Simulation summary

Compound; Space group; System; Method; Remark; Result
the gas-phase protolysis Ga(CH3O)F2 + CH3OH → Ga(CH3O)2F + HF; -; -; ωB97M-V//ωB97X-D3(BJ); -; "reaction enthalpy ΔHr (298 K) 23.9 kJ/mol; reaction free energy ΔG at 100 °C and 1 bar 33.4 kJ/mol; reaction free energy ΔG at 200 °C and 1 bar 36.5 kJ/mol; reaction free energy ΔG at 300 °C and 1 bar 39.6 kJ/mol; reaction free energy ΔG at 400 °C and 1 bar 42.7 kJ/mol"
Ni; Fm-3m; in shear on (001) along [110], other stresses relaxed; DFT-PBEsol; -; "Ni–Ni distance for the most elongated Ni–Ni neighbor pair under 0% shear strain 2.450 Å; Ni–Ni distance for the most elongated Ni–Ni neighbor pair under 1.4% shear strain 2.463 Å; Ni–Ni distance for the most elongated Ni–Ni neighbor pair under 3.5% shear strain 2.484 Å; Ni–Ni distance for the most elongated Ni–Ni neighbor pair under 7% shear strain 2.522 Å; Ni–Ni distance for the most elongated Ni–Ni neighbor pair under 10.5% shear strain 2.565 Å; Ni–Ni distance for the most elongated Ni–Ni neighbor pair under 14% shear strain 2.610 Å"
solid Fe(C6H8P)(C5H5) (C6H8P has SMILES PCc1cc[cH-]c1); -; molecular crystal, sp. gr. P21/c, Z(primitive) = 4; rev-vdW-DF2; "this method missed its lab check on differences between like compounds; probably too high, as the crystal has no thermal expansion or disorder"; solid-to-vapor entropy change at 1 bar and 298 K 203 J/(mol K)
amorphous oxide with a metal composition of In:Ga:Zn = 3:1:1; -; "Ga atom (bonded to 4 O; 2.87 Å from the defect) at interstitial H (charge -1; as H on metal; nearest metals In at 1.9 Å, In at 2.0 Å, Zn at 2.7 Å, Ga at 2.9 Å and In at 3.4 Å)"; HSE06 on r²SCAN geometries; "such values missed their lab check; a learned potential made the glass; usually not the lowest form at this charge"; ⁷¹Ga NMR quadrupolar coupling parameter C_Q -20.5 MHz
4H-SiC; -; Ga_Si–C_i, 4H polytype, charge 0, spin 1/2, on the quasi-cubic site of Si, about Cs symmetry, nucleus: C with 1 C at 1.28 Å, 2 Si at 1.80 to 1.97 Å and 1 Ga at 2.20 Å, part of the defect and with the most spin, mean of 2 alike; PBEsol on HSE06 geometries; -; "¹³C isotropic hyperfine parameter a_iso 78.8 MHz; ¹³C anisotropic hyperfine parameter b (A∥ = a + 2b) 24.9 MHz; net spin within the atom's Voronoi cell 0.262 electrons"
Sn-doped polar orthorhombic ZrO2 (Pca2₁) with Sn on 6.25% of cation sites; -; (001) layer under equibiaxial strain of -2%, one Zr30Sn2O64 special quasi-random cell, domain-wall-free switching through Pbcm with oxygen displaced across the cation layers; DFT-r2SCAN; not checked against measurements; "polarization switching barrier 130.4 meV per formula unit; relative energy of the reversed state (initial state = 0, dopants not redistributed) 0.2 meV per formula unit; switched charge density along c divided by two (Ps) 66.9 μC/cm²"
zinc cluster (n = 2) on a bare MgO(100) substrate; -; lowest-energy structure found, unreacted with the surface; rev-vdW-DF2; the same calculation in r2SCAN+rVV10 missed its lab check; "binding energy per atom relative to isolated adatoms (positive = bound) 0.02 eV; adatom detachment energy (one atom, final state an isolated adatom) 0.03 eV; energy per atom above the bulk-metal reference 0.92 eV; average binding energy per atom of the supported cluster, free-atom reference (positive = bound) 0.18 eV"
amorphous gallium zinc oxide with an atomic Ga:Zn ratio of 5:1; -; "Ga atom (bonded to 5 O; to 6 O without the defect; 3.93 Å from the defect) at an O vacancy (charge 0; the missing O was bonded to 1 Ga and 2 Zn; nearest metals Ga at 1.5 Å, Zn at 1.6 Å, Zn at 2.5 Å, Ga at 3.2 Å and Ga at 3.5 Å)"; DFT-r2SCAN; "not checked against measurements; a learned potential made the glass; with the core hole its sign may differ"; "initial-state contribution to the Ga 1s binding energy shift from the average over Ga atoms in the defect-free film 0.19 eV; Ga 1s binding energy shift in the initial-state approximation, relative to the same atom without the defect -0.07 eV"
single Al adatom at a close-packed step of Nb(110); -; -; DFT-PBEsol; the same calculation in r2SCAN+rVV10 missed its lab check on barriers; "terrace hopping barrier, upper terrace 0.262 eV; diffusion barrier for hopping along the lower step edge 0.401 eV; step-descent barrier by hopping, from the upper step edge 0.918 eV; EES (hopping), descent saddle relative to terrace saddle 0.597 eV; step-descent barrier by exchange, from the upper step edge 0.449 eV; Schwoebel barrier for exchange at the step edge (descent saddle less terrace saddle) 0.128 eV"
Al8 As7 Sb1; #216; Ni_i center, chemically ordered alloy; r²SCAN with HSE06 band edges; "a lower state may be missing; such peaks were too low in GaN"; photoluminescence peak energy for radiative recombination of a conduction-band electron with the defect in charge state +1 0.99 eV
amorphous oxide with a metal composition of In:Ga:Zn = 1:2:1; -; "O atom (bonded to 2 Ga and 1 Zn; 2.53 Å from the defect) at an O vacancy holding one H (charge -1; as H on metal; the missing O was bonded to 2 Ga and 1 Zn; nearest metals Ga at 1.4 Å, Ga at 2.1 Å, Zn at 2.6 Å, Ga at 2.9 Å and Ga at 3.1 Å)"; DFT-r2SCAN; "such values missed their lab check; a learned potential made the glass; it may ionize in a larger cell; metals trap two of the electrons, and in HSE06 such forms are almost never as stable as charge +1"; "¹⁷O quadrupolar coupling constant C_Q 5.05 MHz; EFG tensor asymmetry 0.72"
F occupying the oxygen site in underdense a-InGaZnO4 (ρ = 5.53 g cm⁻³); -; arithmetic mean of 3 sites, each with 1 In and 1 Zn adjacent to the defect anion, EF at the CB edge, μ set by ½F2 and ½O2; DFT-HSE06; "a learned potential made the glass; not checked against measurements"; charged-state formation energy (q = +1) -1.05 eV
a-In-Hf-O (In:Hf = 5:1) containing an H_i defect; -; N = 155 atoms, sample 5; HSE06 + transition-state theory with r²SCAN prefactors; "a learned potential made the glass; the activation energy is too high, to judge by measurements on In-Ga-Zn oxides"; "defect diffusivity at 100 °C in charge state +1, as log10(D in cm²/s) -15.3; defect diffusivity at 200 °C in charge state +1, as log10(D in cm²/s) -12.3; defect diffusivity at 300 °C in charge state +1, as log10(D in cm²/s) -10.4; defect diffusivity at 400 °C in charge state +1, as log10(D in cm²/s) -9.1"
the transition state of the gas-phase protolysis Rh(CH2CHCH2)3 + CH3CH2OH → Rh(CH2CHCH2)2(CH3CH2O) + CH3CHCH2; -; singlet path; ωB97X-D3(BJ); -; "breaking rhodium–carbon bond distance 2.30 Å; Mayer bond order of the scissile rhodium–carbon bond 0.71; breaking hydrogen–oxygen bond distance 1.27 Å; Mayer bond order of the scissile hydrogen–oxygen bond 0.36; bond-forming Rh···O distance 2.12 Å; Mayer bond order of the forming Rh-O bond 0.40"
anatase TiO2:In,W (2 In and 1 W at Ti sites, 16-formula-unit cell); -; most favorable arrangement found, C2 symmetry, no external stress; DD-PBE0 on r²SCAN+rVV10 geometries; not checked against measurements; calculated bandgap 3.59 eV
Zn vacancy with added 2 H near the interface of amorphous Al2O3 on ZnO(11-20); -; located in ZnO, interface 1 at a distance of 2.3 Å; DFT-r2SCAN; "one site in one model; not checked against measurements"; "binding energy (positive if bound) relative to 2 separate atoms of interstitial H 5.5 Å into the ZnO (Fermi level at the VBM of ZnO) 3.99 eV; binding energy (positive if bound) relative to 2 separate atoms of interstitial H 5.5 Å into the ZnO (Fermi level at mid-gap of ZnO) 4.80 eV; binding energy (positive if bound) relative to 2 separate atoms of interstitial H 5.5 Å into the ZnO (Fermi level at the CBM of ZnO) 4.80 eV"
bare diamond(100), with symmetric dimers (2×1); -; "C atom (in CH3; bonded to 3 H, and to C of the surface) of reacted SiMe3Cl (split into C2H6ClSi (on C) and CH3 (on C)), coverage 0.99 per nm²"; PBEsol ΔSCF on r²SCAN+rVV10 geometries; "its lab check passed, but had no case like this; other products may be lower"; "C 1s BE (vs. E_vac of the adsorbate-free surface, one-point calibration to experiment) 289.82 eV; C 1s binding energy shift relative to the substrate peak -1.25 eV"
zinc-blende SiGe; #216; P_Ge–V_Si, chemically ordered alloy, total spin moment of 1 μ_B in the 0 charge state and 2 μ_B in the -1 charge state; HSE06 + one-dimensional multiphonon theory; "the spin is unsure; other routes probably dominate; such values missed their lab check badly, and real capture can be far faster"; "direct nonradiative multiphonon electron capture cross section at T = 300 K, initial charge state 0 1.1e-20 cm²; direct nonradiative multiphonon electron capture cross section at T = 150 K, initial charge state 0 2.6e-24 cm²; direct nonradiative multiphonon electron capture cross section at T = 450 K, initial charge state 0 4.8e-19 cm²; electron trapping coefficient at 300 K via direct multiphonon emission, trap charge state 0 prior to capture 2.1e-13 cm³/s; activation energy of the electron capture cross-section near 300 K, charge state 0 0.27 eV"
H2O2(aq) oxidation of the Si–C bond of the SiC or SiCO cluster model SiF3–CH2SiH3; -; multistep oxidation in 1 M etchant with 3 extra explicit solvent waters; DLPNO-CCSD(T)/CBS//B3LYP-D4 plus ωB97M-V/SMD solvation; this method missed its lab check; "overall free-energy barrier ΔG‡ (25 °C, largest climb from the reactants or any earlier minimum) 128.6 kJ/mol; log10 of the pseudo-first-order Eyring rate constant per bond in s⁻¹ at 25 °C and 1 mol/L etchant -9.7"
one Ti atom dissolved in the fluorosilicate dielectric (SiOF) with 7% F; -; q = +3, EF = Eg/2 above the VBM, average of the lowest-energy sites of all cells; PBEsol on r²SCAN geometries; "not checked against measurements; the glass is a bond-switching model"; "insertion energy relative to bulk Ti 4.74 eV; solution energy referenced to the isolated Ti atom -1.08 eV"
the reaction Cu(CF3C(O)CC(CF3)O)(cod)* → Cu(cod)* + CF3C(O)CC(CF3)O* on Al/Cu-terminated η2-CuAl(001) (axes b < c < a); -; cod: 1,5-cyclooctadiene; r²SCAN+rVV10//rev-vdW-DF2; this method puts whole depositions too far uphill; energy change of the surface reaction, each species adsorbed on its own -0.93 eV
5-cation-layer CeO2(111) slab (fluorite, Fm-3m) in vacuum; -; NH3 adsorbed on both faces, 3 per 51 Å² on each; r²SCAN+rVV10; not checked against measurements; "cation interlayer distance d_1,2, counted from the surface and averaged over the two sides of the slab 3.122 Å; cation interlayer distance d_2,3, counted from the surface and averaged over the two sides of the slab 3.135 Å"
B1 N1; #216; Si_B center, charge 0, spin 1/2, about C3v symmetry, nucleus: B with 4 N at 1.54 to 1.58 Å, 2.62 Å from the atom with the most spin, mean of 3 alike; DFT-HSE06; "this charge is never the stable one; the cell is far too small for this state; in a test radical the isotropic part was over 25% off the all-electron value"; "isotropic hyperfine parameter a for ¹¹B 0.10 MHz; ¹¹B anisotropic hyperfine constant b (A∥ = a + 2b) 0.66 MHz"
amorphous oxide with a metal composition of In:Ga:Zn = 2:1:3; -; O atom (neighbours Ga at 1.81 Å (which has 4 O), Zn at 2.05 Å (4 O), In at 2.16 Å (6 O)), sample 5, generated by quenching, no defect introduced, smeared by 1 eV, energy axis anchored to the peak position measured for ZnO; r²SCAN with half a core hole; "not checked against measurements; a learned potential made the glass"; σ_peak of the O K-edge absorption (single peak) 1.20 Mb
bare GaAs(110); -; "etch step *AsH2 + *AsH → *As + AsH3(g) (AsH3 forming from AsH2 and a neighbouring AsH; once the site has reacted with 3 HCl), 1.35 nm² cell"; rev-vdW-DF2//r²SCAN+rVV10; "not checked against measurements; the initial surface may have a lower form"; Ea 1.42 eV
the reaction MoCp(CO)2(NO)* → Mo(CO)2(NO)* + (Cp)* on Mo(110) precovered with 4.6 NH per nm²; -; 1.75 nm² cell; RPBE//rev-vdW-DF2; "the barrier may be far too high, as the path may not begin at the reactant's lowest pose; DFT didn't follow the whole path"; energy of the activated complex relative to the reactant in the gas phase 0.05 eV
rutile (TiO2); -; vanadium substituting for Ti, charge -1, spin 1, about D2h symmetry, nucleus: O with 2 Ti at 1.89 to 1.92 Å and 1 V at 2.01 Å, 2.01 Å from the atom with the most spin, mean of 4 alike; DFT-HSE06; -; "isotropic ¹⁷O hyperfine constant A_iso 3.22 MHz; ¹⁷O anisotropic HFCC A_aniso (A∥ = A_iso + 2A_aniso) -0.94 MHz; ¹⁷O NQCC 1.67 MHz; asymmetry parameter of the electric-field-gradient (EFG) tensor 0.85; net spin within the atom's Voronoi cell 0.019 electrons; atomic s spin population ρs (PAW sphere) -0.001 electrons"
outward diffusion of H at the Al-terminated Al3Ta(110) surface; -; 1.4 H atoms/nm², from its most stable site 2.15 to 5 Å deep to that up to 2.15 Å deep; rev-vdW-DF2; not checked against measurements; "overall activation energy (no ZPE) 0.34 eV; zero-point energy correction to the barrier 0 eV; attempt frequency ν0 (T = 300 °C) 7.4e+12 s⁻¹"
Al vacancy near the interface of SiO2 on the polar faces of Al0.25Ga0.75N; -; 5.9 Å deep in Al0.25Ga0.75N, measured from interface 1 (metal-polar (0001) face of Al0.25Ga0.75N against SiO2), 4 N neighbours; TASK; "one site in one model; the defect moves or rebonds away from this site; includes a wider rearrangement of the stack; not converged with the cell's size; an unsure charge correction; the same calculation in HSE06 missed its lab check"; effective correlation energy U_eff at charge state +3 0.95 eV
reaction [CoCl2]2(g) + 8 SiHCl3(g) → Co2Si(s) + 7 SiCl4(g) + 4 H2(g); -; -; RPBE//rev-vdW-DF2; this method missed its lab check, putting depositions too far uphill; "ΔEel for the reaction -4.12 eV; thermodynamic driving force as ΔG of reaction at 200 °C, each gas at 1 bar -4.25 eV; thermodynamic driving force as ΔG of reaction at 300 °C, each gas at 1 bar -4.25 eV; thermodynamic driving force as ΔG of reaction at 400 °C, each gas at 1 bar -4.24 eV"
Ce-doped polar orthorhombic Hf0.5Zr0.5O2 (Pca2₁) with Ce on 12.5% of cation sites; -; coherent with the (111) plane of the polar phase at -2% biaxial strain, in its own most stable orientation, one SQS supercell (Hf14Zr14Ce4O64); DFT (LDA); not checked against measurements; "smallest pseudocubic lattice constant 5.031 Å; intermediate edge length of the pseudocubic cell 5.054 Å; longest pseudocubic lattice parameter 5.177 Å"
gas-phase ion-pair formation e⁻ + P(NMe2)3 → P(NMe2)2⁺ + NMe2⁻ + e⁻; -; -; CCSD(T)//ωB97X-D3(BJ); not checked against measurements; thermochemical onset at 0 K 7.93 eV